Within HSE06 hybrid DFT, TiTa₂W₃ (space group Amm2) (remark: doubtful: it includes the strain energy of another functional's geometry) is found to have a formation energy from the elements of -0.02 eV per atom.
SrAg₃Ga (space group I4mm) was studied in DFT (PBEsol), where its lowest optical-branch frequency at the BZ center (negative for an imaginary mode) equals 11.94 cm⁻¹.
Within DFT-LDA, TiSnSe₄ (space group C2/m) ((100) plane strained biaxially by -1.2%) is found to have a lowest optical-branch frequency at the BZ center (negative for an imaginary mode) of 43.04 cm⁻¹.
LiCaRuGa₃ (space group R3m) ((0001) plane strained biaxially by +0.75%) was studied in HSE06 hybrid DFT, where its average volume per atom equals 17.8 Å3/atom.
Within DFT (PBEsol), CaNiCuSi₂ (space group I4̄m2) (remark: without LO-TO splitting) is found to have a highest phonon wavenumber at q = 0 (without LO–TO splitting) of 383 cm⁻¹.
HfMoGe (space group Pnma) (+1.5% uniaxial strain along [010], other dimensions held) was studied in r2SCAN meta-GGA, where its electronic density of states near the Fermi level (within about 0.4 eV) equals 0.418 states/eV per atom, its strain energy equals 2.871 meV atom⁻¹ and its uniaxial stress σ (positive in tension) equals 3.560 GPa.
Within HSE06 hybrid DFT, CsAgI₂ (space group P4/nmm) is found to have a D_calc of 4.642 g/cm³, a mean distance to the closest neighbouring atom of 3.135 Å, a unit-cell parameter a of 5.685 Å, a lattice parameter c of 10.95 Å and a mean bond length between the Ag site and its 5 nearest neighbours of 2.987 Å.
Ti₃IrAgIn₃ (space group P6̄) was studied in r2SCAN meta-GGA (remark: doubtful: the average over energy may be far from the value at the Fermi level itself, and can even change the other way), where its electronic density of states near the Fermi level (within about 0.2 eV) equals 0.725 states/eV per atom.
Within r2SCAN+SOC, Ta3MoSi2C2 (space group P3m1) is found to have an electronic density of states near the Fermi level (within about 0.2 eV) of 0.305 states/eV per atom.
Within r2SCAN meta-GGA, ZrIrAgIn (space group F-43m) (on the lattice of ZrIrCuIn) is found to have an electronic density of states near the Fermi level (within about 0.2 eV) of 0.656 states/eV per atom and an average electron speed at the Fermi level of 4.017 10⁵ m/s.
MgNi2O3 (space group C2/m) was studied in r2SCAN meta-GGA, where its θ_D^el equals 701.8 K.
Ta₄GeSi (space group I422) (constrained to the Hf₄GeSi lattice) was studied in DFT-LDA, where its theoretical energy band gap equals 0.00 eV.
HgZn₃Se₃Te (space group P3m1) was studied in mTASK, where its orientationally averaged effective hole mass (harmonic average) equals 0.285 m_e.
CaLu2Au3 (space group P4/mmm) was studied in HSE06 hybrid DFT, where its theoretical energy band gap equals 0.00 eV.
Within HSE06 hybrid DFT, Hf₃TiN₃ (space group R3m) is found to have an average volume per atom of 12.6 Å3/atom.
Pb₂HgSn₃Se₆ (space group C2/m) (-3% [010] uniaxial strain, lateral dimensions fixed) was studied in PET-MAD-S 1.6 (machine-learned potential), where its lowest optical-branch frequency at the BZ center (negative for an imaginary mode) equals 10.47 cm⁻¹.